DFT results

Within PW6B95-D3(BJ)//ωB97X-D3(BJ) (ωB97X-V for some structures), an intermediate of the gas-phase oxidative addition Ru(PhEt) + H2 → RuH2(PhEt) (triplet, with both the old and the new bonds; PhEt: ethylbenzene) (remark: not checked against measurements) is found to have an enthalpy change from the free reactants at 298 K of -71.7 kJ mol⁻¹.
the product complex of the gas-phase reaction Hf(CH3)2Cp2 + SiF(OSiH3)3 → Hf(CH3)Cp2F + Si(CH3)(OSiH3)3 (singlet; second reactant: a molecular model of a fluoride; surface modeled: silica) was studied in ωB97M-V//ωB97X-D3(BJ) (remark: not checked against measurements), where its enthalpy change from the free reactants at 298 K equals -111.3 kJ mol⁻¹.
Within PBE0-D3(BJ)//ωB97X-D3(BJ), the reactant complex of the gas-phase reaction HfCpCl3 + cyclo[OSiH2OSiH2] → Hf(OSiH2OSiH2Cl)CpCl2 (singlet; second reactant: a molecular model of a siloxane ring of two Si; surface modeled: silica) (remark: not checked against measurements) is found to have an enthalpy change from the free reactants at 298 K of -70.0 kJ mol⁻¹.
Within ωB97M-V//ωB97X-D3(BJ), the reactant complex of the gas-phase ligand exchange MoCl5 + Al(CH3)3 → Mo(CH3)Cl4 + Al(CH3)2Cl (doublet) (remark: not checked against measurements) is found to have an enthalpy change from the free reactants at 298 K of -33.4 kJ mol⁻¹.